ordered FeSi0.25Ge0.75 [Im-3m] by HSE06 hybrid DFT => Hill shear modulus 40.95 GPa, E_Hill 116.0 GPa, highest Gamma-point phonon wavenumber of the calculated cell 342.1 cm⁻¹, mixing energy relative to FeSi and FeGe in the Pm-3m structure 32.61 meV atom⁻¹, Poisson's ratio (Voigt–Reuss–Hill average) 0.416, speed of sound (longitudinal, polycrystalline) 5.697 km s⁻¹
PtCd2In [P4/mmm] by MACE-MPA-0 (machine-learned potential) => Hill shear modulus 12.08 GPa, E_Hill 34.65 GPa, C11 108.5 GPa, C12 82.19 GPa, C13 73.30 GPa, C33 109.1 GPa
RbLiHgF6 [P312] by PET-MAD-S 1.6 (machine-learned potential) => Hill shear modulus 9.63 GPa, E_Hill 25.82 GPa, C11 40.98 GPa, C12 22.97 GPa, C13 18.46 GPa, C33 41.42 GPa
Ca3SnS4 [P4/mmm] by DFT (PBEsol) => Hill shear modulus 36.85 GPa, E_Hill 92.09 GPa, Poisson's ratio (Voigt–Reuss–Hill average) 0.250, speed of sound (longitudinal, polycrystalline) 5.748 km s⁻¹, transverse elastic wave velocity in the polycrystal 3.320 km s⁻¹
ordered Sc0.5In0.5N [Pmn21] by PET-MAD-S 1.6 (machine-learned potential) => Hill shear modulus 48.92 GPa, E_Hill 131.0 GPa, Poisson's ratio (Voigt–Reuss–Hill average) 0.339, speed of sound (longitudinal, polycrystalline) 6.239 km s⁻¹, transverse elastic wave velocity in the polycrystal 3.077 km s⁻¹, Debye temperature from elastic constants 416.2 K
Mo3N2 [R-3c] by PET-OMat-S (machine-learned potential) => Hill shear modulus 129.3 GPa, E_Hill 339.9 GPa, C11 468.8 GPa, C12 206.9 GPa, C13 235.5 GPa, C33 457.2 GPa
Ag2InAlTe4 [I-4] by PET-OMat-S+D3(BJ) (machine-learned potential) => Hill shear modulus 13.43 GPa, E_Hill 36.63 GPa, C11 56.70 GPa, C12 40.01 GPa, C13 39.53 GPa, C33 52.75 GPa
YInF6 [Fm-3m] by SevenNet-0 (machine-learned potential) => Hill shear modulus 31.74 GPa, E_Hill 84.61 GPa, C11 204.0 GPa, C12 24.55 GPa, C44 13.02 GPa, Poisson's ratio (Voigt–Reuss–Hill average) 0.333
TaHfSi2P2 [P4mm] by PET-OMAD-S (machine-learned potential) => Hill shear modulus 101.3 GPa, E_Hill 249.5 GPa, C11 266.6 GPa, C12 99.51 GPa, C13 84.62 GPa, C33 326.8 GPa
BaCa2PBi [P4mm] by PET-MAD-S 1.6 (machine-learned potential) => Hill shear modulus 14.96 GPa, E_Hill 37.97 GPa, C11 63.07 GPa, C12 9.54 GPa, C13 18.24 GPa, C33 34.07 GPa
Fr2MoAgBr6 [Fm-3m] by optPBE-vdW => Hill shear modulus 10.02 GPa, E_Hill 26.59 GPa, C11 38.07 GPa, C12 19.24 GPa, C44 10.45 GPa, largest atomic spin magnetic moment 2.464 μ_B
In2Ga2TeS5 [Cm] by PET-OMAD-S+D3(BJ) (machine-learned potential) => Hill shear modulus 22.23 GPa, E_Hill 57.09 GPa, highest Gamma-point phonon wavenumber of the calculated cell 386.5 cm⁻¹, mixing energy relative to InGaTe3 and InGaS3 in the Cmc21 structure 14.33 meV atom⁻¹, Poisson's ratio (Voigt–Reuss–Hill average) 0.284
TaRuNi4 [F-43m] by r2SCAN meta-GGA (remark: doubtful) => Hill shear modulus 129.4 GPa, E_Hill 331.8 GPa, C11 418.0 GPa, C12 171.9 GPa, C44 133.8 GPa, Poisson's ratio (Voigt–Reuss–Hill average) 0.282
Ba2Bi2O2TeS2 [C2/m] by HSE12s => Hill shear modulus 18.88 GPa, E_Hill 46.45 GPa, highest Gamma-point phonon wavenumber of the calculated cell 592.8 cm⁻¹, Poisson's ratio (Voigt–Reuss–Hill average) 0.230, speed of sound (longitudinal, polycrystalline) 2.961 km s⁻¹, transverse elastic wave velocity in the polycrystal 1.754 km s⁻¹
LuScTi2O7 [C2] by DFT (PBEsol) => Hill shear modulus 45.30 GPa, E_Hill 122.4 GPa, highest Gamma-point phonon wavenumber of the calculated cell 850.6 cm⁻¹, mixing energy relative to Lu2Ti2O7 and Sc2Ti2O7 in the C2/m structure 2.200 meV atom⁻¹, Poisson's ratio (Voigt–Reuss–Hill average) 0.351, speed of sound (longitudinal, polycrystalline) 6.422 km s⁻¹
B2NP [R3m] by GFN1-xTB (tight binding) => Hill shear modulus 171.7 GPa, E_Hill 408.8 GPa, C11 425.5 GPa, C12 95.24 GPa, C13 94.10 GPa